Calculated properties

Formula; Symmetry; System; Method; Result
PbSnNi₃S₂; R3̄m, no. 166; biaxially strained by +2% in the (0001) plane; LDA; density of states within about 0.2 eV of the Fermi level 0.506 states/eV per atom
Cd₂AsI; R3̄m, no. 166; biaxially strained by +2% in the (101̄0) plane; PBEsol; "density of states within about 0.2 eV of the Fermi level 0.236 states/eV per atom; mean Fermi velocity 6.401 10⁵ m/s; energy relative to the unstrained cell 4.101 meV/atom; mean in-plane stress, positive in tension 1.323 GPa"
Co2AlSi2; P-3m1; +2.25% shear strain between [11-20] and [0001]; PBE; "density of states within about 0.2 eV of the Fermi level 0.304 states/eV per atom; energy relative to the unstrained cell 1.412 meV/atom; shear stress 1.681 GPa"
RuBiFe2O6; R3; at 3 GPa; AM05; "density of states within about 0.2 eV of the Fermi level 0.532 states/eV per atom; spin polarisation near the Fermi level -85.59 %; largest spin moment on one atom 3.408 μB"